DFT results

compound	space group	system	method	remark	result
chalcopyrite CuInTe2	-	point defect Mg_Cu, under the most favorable growth conditions for the defect	r2SCAN+rVV10 with HSE06 band edges	further charges may be stable	formation energy with Fermi level at valence band top (charge -1) 2.76 eV
Hf2CuGe4	No. 63	conduction-band electrons	r2SCAN with spin–orbit coupling	The undoped crystal's own electrons and holes change the coefficient by 10 μV/K or more up to 10²⁰ per cm³ at 300 K, up to 10²¹ at 600 K and up to 10²¹ at 900 K, and the second set's often at heavier doping and lower temperature too. Those values, of which some even have their sign reversed, hang on the overlap, and on giving electrons and holes the same relaxation time	Seebeck coefficient at 300 K (doping 1e+18 per cm³) 6 μV/K; Seebeck coefficient at 300 K (doping 1e+19 per cm³) 6 μV/K
Mg3Ag3AuZn2	No. 189	recoil-free γ-ray resonance absorption by gold-197	r2SCAN meta-GGA	-	quadrupole splitting (Au) 0.76 mm/s; field gradient Vzz (Au) 7.14 ×10²¹ V/m²; field gradient's asymmetry (Au) 0.00
TiP2	Pnma	electrons	r2SCAN with spin–orbit coupling	The undoped crystal's own electrons and holes change the coefficient by 10 μV/K or more up to 10²¹ per cm³ at 300 K, up to 10²¹ at 600 K and up to 10²¹ at 900 K, and the second set's often at heavier doping and lower temperature too. Those values hang on the overlap, and on giving electrons and holes the same relaxation time. r2SCAN can close a real gap	Seebeck coefficient at 300 K (doping 1e+19 per cm³) -5 μV/K; Seebeck coefficient at 300 K (doping 1e+20 per cm³) -7 μV/K
Ca2Ga2Se2S3	No. 164	-	r2SCAN with spin–orbit coupling	-	undoped Seebeck coefficient with scattering by density of states (600 K) -1095 μV/K
V2O5	No. 12	point defect Nb_V, in equilibrium with the host's decomposition products	r2SCAN+rVV10 with HSE06 band edges	-	formation energy with Fermi level at valence band top (charge 0) 0.72 eV
Ni4IrCu	No. 12	-	r2SCAN with spin–orbit coupling	-	magnetic anisotropy constant 1.98 MJ/m³; magnetic anisotropy energy 0.17 meV per magnetic atom; magnetic anisotropy field 8.9 T; magnetic hardness parameter 2.82; bound on the energy product 62 kJ/m³
Y4Mg3Fe	No. 123	-	r2SCAN meta-GGA	-	resistivity times mean free path along worst axis 50.1 ×10⁻¹⁶ Ω m²
Sc4IrZnGa2	No. 166	recoil-free γ-ray resonance absorption by iridium-193	r2SCAN meta-GGA	-	quadrupole splitting (Ir) 1.23 mm/s; field gradient Vzz (Ir) 7.95 ×10²¹ V/m²; field gradient's asymmetry (Ir) 0.00
K2Co(H2P2O7)2·2H2O	No. 2	temp. 300 K	r2SCAN+U	-	median free path (heat carriers) 8.9 nm; median lifetime (heat carriers) 3.6 ps
TiSe3	No. 11	-	HSE06 with spin–orbit coupling	-	undoped Seebeck coefficient with scattering by density of states (300 K) 203 μV/K; undoped Seebeck coefficient with scattering by density of states (900 K) 12 μV/K
Cd3(AsO4)2	No. 14	point defect Mo_As, 4e site (0.39, 0.09, 0.19)	r2SCAN with HSE06 band edges	further charges may be stable	transition level above valence band (+1/0) 3.47 eV
MnPtCu2	No. 123	-	r2SCAN meta-GGA	-	field gradient Vzz (Pt) -1.08 ×10²¹ V/m²; field gradient's asymmetry (Pt) 0.00
Y2O2(CN2)	P63/mmc	holes	HSE06 with spin–orbit coupling	-	Seebeck coefficient at 300 K (doping 1e+18 per cm³) 725 μV/K; Seebeck coefficient at 300 K (doping 1e+19 per cm³) 527 μV/K; Seebeck coefficient at 300 K (doping 1e+20 per cm³) 329 μV/K; Seebeck coefficient at 300 K (doping 1e+21 per cm³) 136 μV/K
Zr2MnIn	No. 51	-	r2SCAN meta-GGA	-	states at the Fermi level per eV per atom of its element (Zr 4d) 0.44; states at the Fermi level per eV per atom of its element (Mn 3d) 0.25; states at the Fermi level per eV per atom of its element (In 5s) 0.012; states at the Fermi level per eV per atom of its element (In 5p) 0.16
LiOH·H2O	No. 12	temp. 300 K	r2SCAN+rVV10	-	four phonon percent of heat carrying phonons scattering 12; tunnelling percent of conductivity 9
VRh2Ir	No. 63	-	r2SCAN meta-GGA	-	field gradient Vzz (Ir) 7.51 ×10²¹ V/m²; field gradient's asymmetry (Ir) 0.97; quadrupole coupling size (Ir) 148 MHz; highest NQR line (Ir) 84.9 MHz
MgNi2O4	No. 12	-	r2SCAN+U	-	net magnetic moment 0.29 μB/atom
SrAg2O2	No. 141	-	r2SCAN meta-GGA	-	electron polaron mass 2.3 m_e
Zr3NiIrAuAl3	No. 174	-	r2SCAN meta-GGA	-	field gradient Vzz (Au) 19.4 ×10²¹ V/m²; field gradient's asymmetry (Au) 0.00; quadrupole coupling size (Au) 257 MHz; highest NQR line (Au) 128 MHz
NpI2Cl3	No. 44	-	r2SCAN+rVV10 shifted to the HSE06 gap	-	direct absorption at 589 nm 15 per μm
Ag2Cr2GeS6	No. 12	-	r2SCAN meta-GGA	-	Neel temperature 67 K; mean field temperature 135 K; magnon bandwidth 37 meV
Zr2Pd3Au3	No. 155	recoil-free γ-ray resonance absorption by gold-197	r2SCAN meta-GGA	-	quadrupole splitting (Au) -2.23 mm/s; field gradient Vzz (Au) -21.0 ×10²¹ V/m²; field gradient's asymmetry (Au) 0.01
MnGeOSe	No. 129	-	r2SCAN with spin–orbit coupling	-	magnetic anisotropy constant 0.16 MJ/m³; magnetic anisotropy energy 0.084 meV per magnetic atom
BiCr2IrO8	No. 65	-	r2SCAN+U	-	states at Fermi level with spin-orbit coupling 0.07 per eV per atom
YOF	No. 62	-	r2SCAN meta-GGA	-	thermal pressure at 300 K (a) 3.4 MPa/K; thermal pressure at 300 K (b) 4.3 MPa/K; thermal pressure at 300 K (c) 2.6 MPa/K
ordered Ba2Mg0.5Zn0.5	No. 123	-	r2SCAN meta-GGA	-	field gradient Vzz (Mg) 0.15 ×10²¹ V/m²; quadrupole coupling size (Mg) 0.705 MHz; highest NQR line (Mg) 0.211 MHz; field gradient Vzz (Zn) 1.21 ×10²¹ V/m²; quadrupole coupling size (Zn) 3.56 MHz; highest NQR line (Zn) 1.07 MHz
ScVSn	No. 129	-	r2SCAN with spin–orbit coupling	-	magnetic anisotropy constant 0.75 MJ/m³; magnetic anisotropy energy 0.29 meV per magnetic atom
C2H2BrN3Zn	No. 14	p-type transport	r2SCAN with spin–orbit coupling	The holes are so heavy that they may hop rather than move in bands, which the calculation assumes	highest power factor over relaxation time (300 K) 5.0 ×10¹⁰ W/(m K² s); highest power factor over relaxation time (600 K) 4.3 ×10¹⁰ W/(m K² s); highest power factor over relaxation time (900 K) 3.8 ×10¹⁰ W/(m K² s)
Ba3ScTe5	No. 193	conduction-band electrons	r2SCAN with spin–orbit coupling	The undoped crystal's own electrons and holes change the coefficient by 10 μV/K or more up to 10²¹ per cm³ at 300 K, up to 10²¹ at 600 K and up to 10²¹ at 900 K, and the second set's often at heavier doping and lower temperature too. Those values, of which some even have their sign reversed, hang on the overlap, and on giving electrons and holes the same relaxation time. r2SCAN can close a real gap. HSE06 gives these bands no gap	Seebeck coefficient at 300 K (doping 1e+18 per cm³) -3 μV/K; Seebeck coefficient at 300 K (doping 1e+19 per cm³) -3 μV/K; Seebeck coefficient at 300 K (doping 1e+20 per cm³) -3 μV/K
Sc2FeIrGa4	No. 38	recoil-free γ-ray resonance absorption by iridium-193	r2SCAN meta-GGA	-	quadrupole splitting (Ir) 2.32 mm/s; field gradient Vzz (Ir) 15.0 ×10²¹ V/m²; field gradient's asymmetry (Ir) 0.03
quartz-type BPO4	-	p-type transport	HSE06 with spin–orbit coupling	-	highest power factor over relaxation time (600 K) 29 ×10¹⁰ W/(m K² s)